Calculated properties

| formula | system | method | remark | vertical level above valence band of 4H-SiC (charge +2 to +1) [eV] | relaxation energy after the vertical transition (charge +2 to +1) [eV] | mass-weighted displacement ΔQ between the charge states (+2/+1) [amu^½ Å] |
|---|---|---|---|---|---|---|
| interstitial C near the interface of nitrided SiO2 on 4H-SiC(11-20) | 5.3 Å into the amorphous SiO2 from interface 2, bonded to 1 O + 1 Si at charge +2, bonded to 1 O + 2 Si at charge -1 | hybrid DFT (HSE06) | one site in one model; a metastable level; includes a wider rearrangement of the stack; this method missed its lab check; includes rebonding | 2.63 | 2.17 | 8.4 |